Scandium incorporated on the strontium sublattice in Sr2OsO6 (space group P-3) (1-in-6 replacement) was studied in PBEsol, where its substitutional energy equals -0.95 eV.
Within HSE06, HfFe4Ni (space group F-43m) is found to have a formation energy from the elements of 0.01 eV atom⁻¹.
Within HSE06, the (0001) face of ZrZn3 (space group P6_3/mmc) (10.8 Å thin film) (remark: doubtful: it includes the strain energy of another functional's geometry) is found to have a surface formation energy of 1.51 J m⁻².
SrVZnF6 (space group P312) was studied in vdW-DF-cx (remark: doubtful: it includes the strain energy of another functional's geometry), where its formation energy from the elements equals -3.07 eV atom⁻¹.
Within HSE06, CoPdNi4 (space group P4mm) (remark: doubtful: the cell isn't fully relaxed) is found to have a magnetic moment per atom of 1.00 μB per atom.
The (0001) face of Rh2Au3Zn4 (space group P-3m1) (8.2 Å thin film) was studied in HSE06, where its work function Φ equals 4.58 eV.
Within HSE06, germanium incorporated on the silicon sublattice in CaAlSi (space group I4_1md) (1-in-10 replacement) is found to have a substitutional energy of -0.23 eV.
The (001) face of ZrNb2Mo2 (space group Cmcm) (9.3 Å thin film) was studied in r²SCAN+rVV10, where its work function Φ equals 4.59 eV.
Within r²SCAN+SOC, a neutral interstitial helium atom in Ba2CuZn3Sn4 (space group P-4m2) (relative to the pure elements, supercell of 30 atoms) (remark: doubtful: it includes the strain energy of another functional's geometry) is found to have a formation energy of 1.30 eV.
The (001) face of Al5Se8 (space group F-43m) (15.6 Å thin film) was studied in r2SCAN, where its theoretical bandgap energy equals 0.00 eV.
Within r²SCAN-L, the (100) face of YNiZn3 (space group P2_1/m) (12.1 Å thin film) is found to have a work function Φ of 3.40 eV.
Within r2SCAN, the (110) face of MgAg8In2 (space group C2/m) (8.1 Å thin film) is found to have a work function Φ of 4.07 eV.
Mercury incorporated on the boron sublattice in CuBC4N4 (space group P-43m) (1-in-4 replacement) was studied in LDA, where its net spin magnetisation per cell equals 0.999 Bohr magnetons and its largest local spin magnetic moment μ_spin equals 0.185 Bohr magnetons.
A (110)-oriented slab of Pd5Sn (thickness ≈ 9 Å, indexed as {111} in the underlying cubic cell, Cu substituted for the outermost Pd) was studied in r2SCAN, where its electronic DOS in a window of about ±0.2 eV centered on the Fermi energy equals 0.376 states/eV per atom.
Within TM, the (110) face of W3Cr2 (space group P4/mmm) (8.6 Å thin film) (remark: doubtful: it includes the strain energy of another functional's geometry) is found to have a surface formation energy of 3.81 J m⁻².
Within r2SCAN, K9Ba9Sb8Te (space group R3m) (distant pair) is found to have a pair binding energy (negative = bound) of 0.124 eV.
Lead incorporated on the arsenic sublattice in a sheet of AsP3 (1-in-12 replacement) was studied in r2SCAN, where its theoretical largest Eg near the Fermi energy equals 1.112 eV and its theoretical HOMO-LUMO gap equals 0.170 eV.
Selenium incorporated on the tantalum sublattice in baddeleyite-type TaNO (1-in-8 replacement) was studied in PBEsol (remark: doubtful: the moment doesn't fit the electron count, so bands are partly filled on this k-mesh), where its net spin magnetisation per cell equals 0.871 Bohr magnetons and its largest local spin magnetic moment μ_spin equals 0.245 Bohr magnetons.
The (10-10) face of MoCo2 (space group P6_3/mmc) (8.0 Å thin film) was studied in HSE06, where its electronic DOS in a window of about ±0.2 eV centered on the Fermi energy equals 0.357 states/eV per atom, its spin polarization near the Fermi level equals -1.52 % and its largest local spin magnetic moment μ_spin equals 2.234 Bohr magnetons.
Tantalum incorporated on the zirconium sublattice in ZrF4 (space group I4_1/amd) (1-in-8 replacement) was studied in PBEsol, where its net spin magnetisation per cell equals 1 Bohr magnetons and its largest local spin magnetic moment μ_spin equals 0.507 Bohr magnetons.
Copper incorporated on the silver sublattice in Ag2ZnSnS4 (space group I-42m) (1-in-8 replacement) was studied in rMS-RPBEl (remark: doubtful: it includes the strain energy of another functional's geometry), where its substitutional energy equals -0.13 eV.
Within PBEsol, Fe substituting for Si in Ti5Si3 (space group P63/mcm) (1 in 12) is found to have an electronic DOS in a window of about ±0.4 eV centered on the Fermi energy of 0.798 states/eV per atom.
Within r2SCAN, the (11-20) face of Au3Ag (space group P-6m2) (5.7 Å thin film) is found to have a surface formation energy of 1.02 J m⁻².
Within HSE06, In3AgGa4S8 (space group P4/m) (remark: doubtful: it includes the strain energy of another functional's geometry) is found to have a mixing energy relative to InGaS2 and AgGaS2 in the I4/mcm structure of 23.5 meV per atom.